When the (11-20) AlBN2 surface [#156] (8.6 Å film) is calculated with PBE, the ionization potential is 5.12 eV.
We ran PBE on neutral palladium on the silicon site in GdRuPdSi2 [#119] (25-atom cell) and found that its mean outward shift of the defect site's first shell of neighbours is 0.087 Å and its largest shift of a host atom is 0.158 Å.
We ran PET-OMAD-S (machine-learned potential) on the (100) Ag2InN2I surface [#119] (6.4 Å film) and found that its surface energy is 0.61 J/m².
We ran PBEsol on Hf3Ge2 [#127] and found that its lattice constant a is 7.099 Å and its lattice constant c is 3.655 Å. As measured, Hf3Ge2 (P4/mbm) has a = 7.06, c = 3.72 Å (U3Si2 type).
When the (11-20) HfTaN2 surface [#187] (6.0 Å film) is calculated with PBE, the work function is 4.00 eV.
We ran MACE-MPA-0 (machine-learned potential) on a neutral antimony vacancy in In2AlGaAs3Sb [#6] (32-atom cell, from the pure elements) and found that its defect formation energy is 1.61 eV.
When a (010)-oriented film of disilicon dinitride oxide (about 8 Å thick) is calculated with r2SCAN+D3(BJ), the ionization potential is 6.76 eV.
When a (010)-oriented film of InGaN2 (about 12 Å thick (on the ordered crystal's own axes)) is calculated with HSE06@PBE, the electron affinity is 4.43 eV.